Computed values

According to r2SCAN meta-GGA, Rb2ScInI4Br2 [P-1, triclinic] has a mean electronic dielectric constant ε_∞ of 4.002 and an orientationally averaged refractive index in the long-wavelength limit of 2.001.
According to GLLB-SC, BiSbO3 [Pna21, orthorhombic] (under uniaxial strain of +1.5% in the [100] direction) has a theoretical minimum vertical band gap of 4.208 eV.
At the r2SCAN meta-GGA level, Sr5MgSeS5 [Cm, monoclinic] shows a formation enthalpy of -2.27 eV per atom.
According to r2SCAN meta-GGA, KAgBr2 [P4/nmm, tetragonal] has a formation enthalpy of -1.25 eV per atom.
According to MACE-MPA-0 (machine-learned potential), HfRh3B [Pm-3m, cubic] (remark: without LO-TO splitting) has a highest Γ-point phonon frequency of 570 1/cm.
At the PBEsol+DMFT level, Mo2Ge [P-3m1, trigonal] shows a theoretical band gap E_g of 0.00 eV.
According to r2SCAN meta-GGA, wurtzite BeO [P63mc] (+1.5% biaxial strain in the (11-20) plane) has an E(ε) − E(0) of 4.474 meV per atom and a mean in-plane stress (negative in compression) of 7.392 GPa.
According to LAK, SrPdAl3 [I4mm, tetragonal] has a near-Fermi-level density of states (DOS, window half-width ≈ 0.2 eV) of 0.406 states/eV per atom.
According to DFT (PBEsol), Ca2ScTaO6 [P4/mmm] (remark: without LO-TO splitting) has a highest Γ-point phonon frequency of 882 1/cm.
At the WC level, Ti2FeIr2PdAl2 [P-4m2, tetragonal] (ε_biax = +2% in the (001) plane) shows a magnetic moment of 0.07 μB/atom.
According to vdW-DF2, IrAlF6 [R-3] (remark: without LO-TO splitting) has a highest Γ-point phonon frequency of 589 1/cm.
At the DFT (PBEsol) level, L12-ordered Pt3Cu shows a formation enthalpy of -0.10 eV per atom.
According to HSE06+D3, Mg2H2O3 [P-3m1, trigonal] (-3% [11-20] uniaxial strain, lateral dimensions fixed) has a mean NN distance of 1.424 Å, a shortest center-to-vertex distance in the O coordination polyhedron of 0.956 Å and a longest O–neighbour distance in the first coordination sphere of 2.142 Å.
According to PBEsol+U, Ag2AuCoO4 [Pm, monoclinic] has a magnetic moment of 0.00 μB/atom.
According to MACE-MPA-0+D3(BJ) (machine-learned potential), Bi2OS2 [P4/nmm] (-1.5% biaxial strain in the (110) plane) has an average volume per atom of 21.0 Å³/atom.
According to HSE06 hybrid DFT, BaSiP2O8 [C2/m, monoclinic] has a theoretical minimum vertical band gap of 7.407 eV.